We ran DFT (r2SCAN) on Sr3GeH2 in Cmcm and found that its enthalpy of formation is -0.6 eV atom⁻¹.

We ran r2SCAN+rVV10 on SnSi5C6 in R3 (-1% uniaxial strain along [0001]) and found that its harmonic mean of the directional hole effective masses is 0.594 mₑ.